{"formula": "amorphous-phase InGaZnO₄", "case": "O atom (bonded to 3 In and 1 Zn; 3.38 Å from the defect) at an O vacancy (charge 0; the missing O was bonded to 1 In, 2 Ga and 1 Zn; nearest metals Ga at 1.5 Å, Ga at 1.7 Å, Zn at 2.2 Å, In at 2.4 Å and Ga at 3.5 Å)", "xc": "r2SCAN", "remark": "such values missed their lab check; a learned potential made the glass", "NQCC C_Q for ¹⁷O [MHz]": 2.84, "electric field gradient asymmetry parameter": 0.63}